Simulation summary

formula, space group, case, observed, functional, remark, formation energy per atom [eV/atom]
ZrZnCu4, F-43m, -, -, r²SCAN, -, -0.18
YZrP2, R-3m, -, -, r2SCAN+SOC, -, -1.71
BaAu4ZnIn, I-4m2, -, -, SevenNet-l3i5 (machine-learned potential), -, -0.43
Au3NbS3Te, R3m, -, -, revTPSS, doubtful: it includes the strain energy of another functional's geometry, -0.23
BaSrZn2SiGa, P3m1, -, -, vdW-DF2, -, -0.44
HgBeZnTe3, P3m1, -, -, HSE, -, -0.39
CsRbS, R-3m, -, -, PET-OMAD-S (machine-learned potential), -, -1.05
ordered Ca2Ta0.5Nb0.5N3, C2, -, -, mBEEF, -, -1.28
ordered AgSbSe1.5S1.5, Cm, -, -, r2SCAN+D4+SOC, doubtful: it includes the strain energy of another functional's geometry, -0.09
Ba6NaCd2In3, Immm, -, -, HSE, doubtful: it includes the strain energy of another functional's geometry, -0.34
potassium tellurate(VI), I4/mmm, -, -, DFT-LDA, doubtful: it includes the strain energy of another functional's geometry, -1.74
Ti3Ge, Cmcm, -, -, r²SCAN, -, -0.47
TiPtSi, F-43m, -, -, GGA-PBEsol, -, -0.99
Li2SiS3, Cc, -, -, DFT-LDA, doubtful: it includes the strain energy of another functional's geometry, -1.16
AgAu2Cu5, Cmmm, -, -, vdW-DF-cx, doubtful: it includes the strain energy of another functional's geometry, -0.02
Ag2SiSe3, Cmc21, -, -, GGA-PBEsol, -, -0.22
KAgZrF6, P312, -, -, GGA-PBEsol, -, -2.92
Ir4CuAl3, P4/mmm, -, -, HSE, doubtful: it includes the strain energy of another functional's geometry, -0.86
Ta2HfAsP2, Amm2, -, -, mBEEF, doubtful: it includes the strain energy of another functional's geometry, -0.82
Sc2Ni4BCSi2, Amm2, -, -, PET-OMat-S (machine-learned potential), -, -0.53
AgGa4AlS8, P-42m, -, -, TM, doubtful: the cell isn't fully relaxed, -0.73
ordered Ba0.5Sr0.5O2, Pmmm, 1:1 superlattice, -, mBEEF, -, -2.14
RhIn2, P4/mmm, -, -, r2SCAN+rVV10, doubtful: it includes the strain energy of another functional's geometry, -0.40
HfZr2VN4, P3m1, -, -, PET-OMat-S (machine-learned potential), -, -1.50
Cu2MnSnSSe3, Cm, -, -, r2SCAN+rVV10, -, -0.53
cadmium germanium nitride, I-42d, -, -, PBEsol+D3(BJ), -, -0.15
NaHSe, Amm2, -, "NaHSe (II, R-3m): formation enthalpy -27.8 kcal/mol, or -0.402 eV/atom", PET-OMat-S (machine-learned potential), doubtful: it includes the strain energy of another functional's geometry, -0.56
ordered GaAs0.2Sb0.8, Cm, -, -, PET-MAD-S 1.6+D3(BJ) (machine-learned potential), -, -0.25
Ca2ZnO3, P-3m1, -, -, RPA@r2SCAN, -, -2.66
BaNbAuAs2, I-4m2, -, -, HSE, doubtful: it includes the strain energy of another functional's geometry, -0.67
MgLu2N, P63/mmc, -, -, HSE, doubtful: it includes the strain energy of another functional's geometry, -0.85
MgSn2P2, Cmc21, -, -, GGA-PBEsol, -, -0.19